Calculated properties

ordered GaSe0.75S0.25 (Cm) by rev-vdW-DF2 => energy of mixing from GaSe and GaS in the P-6m2 structure 5.630 meV/atom